TM gives a Zr dopant on a Ti site (3-fold site) in MoTi2C2Si [P63mc] (1 out of 16) a density of states N(E) averaged over approximately EF ± 0.4 eV of 0.361 states/eV per atom.

DFT (r2SCAN) gives a (101)-oriented Ni5Co surface [P4/mmm] (film thickness 9.5 Å) a density of states N(E) averaged over approximately EF ± 0.2 eV of 0.963 states/eV per atom, a spin polarisation near the Fermi level of -69.63 % and a maximum atom-resolved spin moment of 2.051 μ_B.

DFT (r2SCAN) predicts that a film, in (110) orientation, of La2Ti2O7 (lanthanum dititanate) (ca. 12 Å thick, in the ordered crystal's own setting, outermost O sites occupied by S) has an ionization potential of 6.5 eV.

hybrid DFT (HSE06) gives a (11-20)-oriented OsCoF6 surface [R-3] (film thickness 13.0 Å) a maximum atom-resolved spin moment of 2.732 μ_B.

DFT (r2SCAN) gives a Cu dopant on a Ga site in Al5Ga [P-6m2] (1 out of 4) (remark: doubtful) a density of states N(E) averaged over approximately EF ± 0.4 eV of 0.334 states/eV per atom.

hybrid DFT (HSE06) gives a Sr dopant on a Ba site in SnAu3Ba2Sb4 [C222] (1 out of 6) a density of states N(E) averaged over approximately EF ± 0.4 eV of 0.246 states/eV per atom.

DFT-PBEsol predicts that Ir2S3 (iridium(III) sulfide) [Pbcn] has an electron effective mass m* of 0.71 m₀.

DFT (r2SCAN) predicts that Li4Nb4SO7 [Cm] has an E_f of -2.4 eV per atom.

hybrid DFT (HSE06) gives Re6Cl17F [Cm] a computed maximum gap around the Fermi energy of 1.503 eV and a computed energy separation between the highest filled and lowest empty states of 1.503 eV.

hybrid DFT (HSE06) predicts that a Hf dopant on a Nb site in L10 IrNb (1 out of 16) has an energy of substitution of -0.6 eV.

TM predicts that Ga substituting for Zn (next to 4 Al, 4 Ta and 4 Zn) in Ta2Zn3Al3 [Pmmm] (1 in 12) (remark: doubtful: it includes the strain energy of another functional's geometry) has an energy of substitution of 0.0 eV.

DFT (r2SCAN) predicts that a (001)-oriented FeCa3N3 surface [Cmcm] (film thickness 12.4 Å) has an ionization potential of 3.1 eV.

hybrid DFT (HSE06) gives a (010)-oriented La4N2O3 surface [C2/m] (film thickness 7.3 Å) a surface formation energy of 1.0 J/m^2.

DFT-PBEsol gives a (110)-oriented NiHfGe surface [F-43m] (film thickness 12.3 Å) a surface formation energy of 2.4 J/m^2.

r2SCAN+SOC gives a (010)-oriented SnCuPt4 surface [C2/m] (film thickness 9.4 Å) a computed energy gap of 0.0 eV.

r2SCAN+SOC gives Ta substituting for In in PdIn [Pm-3m] (1 in 16) a density of states N(E) averaged over approximately EF ± 0.4 eV of 0.404 states/eV per atom.